PET-OMat-S (machine-learned potential) gives YInAlN₃ (Imm2, orthorhombic) a lowest zone-center optical phonon frequency (negative if imaginary) of -250.2 cm-1.
LDA predicts that Cr₃AlN (Pm3̄m, cubic) has a lowest zone-center optical phonon frequency (negative if imaginary) of 147.6 cm-1.
SevenNet-0 (machine-learned potential) predicts that RhCoAl₂ (Fm3̄m, cubic) has a lowest zone-center optical phonon frequency (negative if imaginary) of 132.8 cm-1.
PBEsol gives BiCu (P6₃/mmc, hexagonal) a lowest zone-center optical phonon frequency (negative if imaginary) of 71.69 cm-1.
MACE-MPA-0 (machine-learned potential) predicts that Zr₂TiN (P6₃/mmc, hexagonal) has a lowest zone-center optical phonon frequency (negative if imaginary) of 21.69 cm-1.
r2SCAN+D3(BJ) predicts that ordered Ga₀.₇₅Al₀.₂₅As (P4̄m2, tetragonal) (+2% (001) biaxial strain) has a lowest zone-center optical phonon frequency (negative if imaginary) of 72.71 cm-1.
PET-OMat-S (machine-learned potential) predicts that Si₅Ge₇ (C2, monoclinic) has a lowest zone-center optical phonon frequency (negative if imaginary) of 74.16 cm-1.
PBE gives Na₆PBi (P6̄m2, hexagonal) a lowest zone-center optical phonon frequency (negative if imaginary) of 51.46 cm-1.
r2SCAN predicts that calcite-type ZnCO₃ (-0.8% (0001) biaxial strain) has a lowest zone-center optical phonon frequency (negative if imaginary) of 157.0 cm-1, an ε_∞ (isotropic average) of 3.235, a long-wavelength index of refraction (isotropic average) of 1.799 and a birefringence (n_e − n_o) of -0.218. Measurements on unstrained ZnCO3 (R-3c) find a refractive index of 1.7. Measurements on unstrained ZnCO3 (smithsonite, R-3c) find a size of the birefringence of 0.23 (at 589 nm).
r2SCAN gives CoAl₃ (P4/mmm, tetragonal) (+0.8% (001) biaxial strain) a lowest zone-center optical phonon frequency (negative if imaginary) of 120.0 cm-1.
LDA predicts that ReMn₂Sn (Fm3̄m, cubic) (remark: doubtful) has a lowest zone-center optical phonon frequency (negative if imaginary) of 91.06 cm-1.
PET-MAD-S 1.6 (machine-learned potential) gives Cs₂AgAsBr₆ (P4/mmm, tetragonal) a lowest zone-center optical phonon frequency (negative if imaginary) of -79.05 cm-1.
PET-OMat-S (machine-learned potential) predicts that ordered NbSe₀.₅S₀.₅ (P6̄m2, hexagonal) has a lowest zone-center optical phonon frequency (negative if imaginary) of 141.7 cm-1.
PBE predicts that Ag₂Se (I4/mmm, tetragonal) (under biaxial strain of +1% in the (001) plane, other dimensions fixed) has a lowest zone-center optical phonon frequency (negative if imaginary) of 15.53 cm-1.
CHGNet 0.3.0 (machine-learned potential) gives KFeZr₂O₆ (P4/mmm, tetragonal) a lowest zone-center optical phonon frequency (negative if imaginary) of -388.7 cm-1.
PBEsol predicts that ordered KCl₀.₅Br₀.₅ (R3̄m, rhombohedral) (-3% (0001) biaxial strain) has a lowest zone-center optical phonon frequency (negative if imaginary) of 88.80 cm-1 and an ε_∞ (isotropic average) of 2.547.